Calculated properties

* baddeleyite (ZrO2), missing Zr atom, net spin 1 μB at charge -1 and 0 μB at charge -2, in a metastable form at charge -1: r2SCAN meta-GGA (remark: one charge is never the lowest (negative U); such energies were too low in their lab check) Eem for electron capture at q = -1 (vertical, if radiative) 1.46 eV
* aqueous oxidation of the Si-Si bond of SiH-Si at a corner of a ten-atom cage cut from silicon and capped with H, as on a (111) face (a cluster model of silicon) by peracetic acid, 3 further explicit waters, etchant at 1 mol/L, one-step oxidation: r2SCAN-D4/SMD//B3LYP-D4 (remark: this method missed its lab check; the change with temperature is unreliable) base-10 logarithm of the per-bond Eyring rate in s⁻¹ at 80 °C and an etchant concentration of 1 mol L⁻¹ 0.0
* Fe + Sn system (two neutral atoms in free space), lowest electronic state found: scalar-relativistic r2SCAN highest occupied molecular orbital energy at a separation of 2.2 Å -4.48 eV
* SnCu3 (P63/mmc), r2SCAN structure: LAK + Boltzmann transport with a constant mean free path (remark: the same calculation in r2SCAN missed its lab check) normal Hall coefficient at 295 K (low field along a, negative for n-type conduction) 1.54 ×10⁻¹⁰ m³/C, weak-field ordinary Hall constant at 295 K for a c-axis field (positive if hole-like) 1.91 ×10⁻¹⁰ m³/C, direction-averaged ordinary low-field Hall coefficient RH at 295 K (negative for electrons) 1.66 ×10⁻¹⁰ m³/C
* Cu (Fm-3m), cleavage through a sheet of interstitial N in the (111) plane, 4.52 N per nm² or 1 per 4 primitive cells of the plane, neutral cell, cut between atomic planes 2.06 Å apart: r2SCAN meta-GGA decohesion energy without relaxation at a separation of 0.25 Å beyond the equilibrium interplanar spacing 0.265 J/m², decohesion energy without relaxation at a separation of 0.45 Å beyond the equilibrium interplanar spacing 0.676 J/m², decohesion energy without relaxation at a separation of 0.49 Å beyond the equilibrium interplanar spacing 0.763 J/m², decohesion energy without relaxation at a separation of 0.65 Å beyond the equilibrium interplanar spacing 1.107 J/m², decohesion energy without relaxation at a separation of 0.9 Å beyond the equilibrium interplanar spacing 1.583 J/m², decohesion energy without relaxation at a separation of 1.4 Å beyond the equilibrium interplanar spacing 2.242 J/m²
* amorphous In-Ga-Zn oxide (In:Ga:Zn = 2:2:1), In atom (bonded to 5 O; 3.08 Å from the defect) at interstitial H (charge -1; as H on metal; nearest metals In at 1.9 Å, In at 2.0 Å, Ga at 2.6 Å, Ga at 3.1 Å and In at 3.1 Å): r2SCAN meta-GGA (remark: such values missed their lab check, which had only other elements; a learned potential made the glass; usually not the lowest form at this charge) ¹¹⁵In quadrupolar coupling constant C_Q 291 MHz, ηQ 0.32
* 2H-MoTe2 (P63/mmc), Hf on Mo's site: r2SCAN+rVV10 (remark: this charge state isn't settled) QTAIM charge of the Hf atom with the defect in the 0 charge state 1.64 e
* a free-standing (001) film of 2 cation layers cut from monoclinic (P21/c) Hf0.5Zr0.5O2, Hf and Zr in alternate planes, with 2 H2O taken up on each face per 27 Å² cell: one-shot HSE06 on r2SCAN+rVV10 orbitals and geometries (remark: the same calculation in r2SCAN+rVV10 missed its lab check) specific surface energy (mean of both faces, relative to the crystal and free H2O at 0 K) 0.05 J/m², ΔE_ads per H2O vs. the bare slab (exothermic if negative) -1.429 eV
* Na_Sn in free-standing monolayer 1T-SnS2: dielectric-dependent range-separated hybrid r2SCAN (remark: the same atoms are lower as another defect; such values missed their lab check) (0/−) CTL above the VBM 2.13 eV, (0/−) CTL below the CBM 1.46 eV, position of the 0/-1 defect transition level relative to E_vac -5.90 eV
* MoSi2, (2 2 -1) surface plane, C11b structure, unreconstructed, vicinal to (110), third lowest-energy edge termination in PBEsol at midway chemical potentials, whose least coordinated atom is Mo with 5 neighbours, with 1 fewer Si atom per period than the crystal and its terraces would have: DFT (PBEsol) (remark: not checked against measurements) E_vac − EF 3.95 eV
* W (Im-3m), [1-10] step on the (110) surface, unreconstructed, one layer high, from the vicinal (3 3 -2) surface with terraces 4.7 Å wide: RPBE on rescaled PBEsol geometries (remark: such dipoles came out smaller than the few measured ones) step dipole moment per repeat unit (positive when it reduces the work function) 0.376 D
* a-In–Ga–Zn–O with cation ratio In:Ga:Zn = 1:1:2, Zn atom (bonded to 3 O; to 4 O without the defect; 2.17 Å from the defect) at an O vacancy (charge 0; the missing O was bonded to 1 In, 1 Ga and 2 Zn; nearest metals In at 1.5 Å, Zn at 2.2 Å, Zn at 2.3 Å, Ga at 2.7 Å and Zn at 3.5 Å): r2SCAN meta-GGA (remark: such values missed their lab check; a learned potential made the glass) zinc-67 quadrupolar coupling C_Q -18.4 MHz, ηQ 0.50
* SiO2/4H-SiC (polar faces), O atom (bonded to 1 C at 1.45 Å and 1 Si at 1.68 Å with an angle of 120°; 4.1 Å from the defect's centre; 0.5 Å into the amorphous SiO2 from the interface at the C face (000-1) of 4H-SiC) at an O vacancy (charge -1; spin moment 1 μB; 1.7 Å into the amorphous SiO2 from the interface at the C face (000-1) of 4H-SiC) in a stack: r2SCAN ΔSCF on HSE06 geometries (remark: atoms' shifts narrowly missed their lab check; one small model of the interface; the mean of any spin-split line) O 1s core-level shift relative to the same atom in the defect-free structure -0.29 eV
* bare C54-TiSi2(001), reaction Ru(tmm)(CO)3 → Ru(tmm)(CO)2* + CO* (Ru(tmm)(CO)3 = tricarbonyl(trimethylenemethane)ruthenium) at a full inhibitor layer of (dimethylamino)trimethylsilane (bound by SiMe3(NMe2) → SiC3H9* + C2H6N*; 1.3 per nm²), 1.57 nm² cell: rev-vdW-DF2//r2SCAN+rVV10 (remark: not checked against measurements; from a constrained structure, not a true saddle; the inhibitors move aside, over an unknown barrier; the slab has a lower form) energy of the transition state with respect to the separated reactants -0.83 eV, change in transition-state energy on inhibition, inhibited minus uninhibited, most favourable site on each surface 1.43 eV
* Si2N2O (Cmc21), Al replacing Si adjacent to H at an interstitial site, charge -1, spin 1/2, about C1 symmetry, nucleus: O with 2 Si at 1.61 to 1.63 Å, 2.46 Å from the atom with the most spin: HSE06 hybrid DFT (remark: this charge is never the stable one) ¹⁷O principal hyperfine coupling constant (smallest in magnitude) -11.9 MHz, ¹⁷O A-tensor eigenvalue of intermediate magnitude -11.9 MHz, ¹⁷O HFC principal value Aii (greatest in magnitude) -22.4 MHz, core correction A1c to the ¹⁷O Fermi-contact hyperfine coupling 2.36 MHz
* amorphous Si3N4 with 4.3 NH2 and 4.3 NH per nm², reaction C2H3O2* + H2O → AcOH + OH* at a full inhibitor layer of acetic acid (bound by AcOH + NH2* → C2H3O2* + NH3; 4.3 per nm²), 1.16 nm² cell: HSE06-D3(BJ)//r2SCAN+rVV10 (remark: r2SCAN+rVV10 missed its lab check on layers' densities and losses; its edge-sharing tetrahedra may be unusually reactive; one patch of a glass that a learned potential made; the slab has a lower form) reaction energy to the adsorbed products, relative to the separated reactants -0.86 eV, reaction energy from the separated reactants to the separated products -0.05 eV, desorption energy of the gaseous by-product 0.81 eV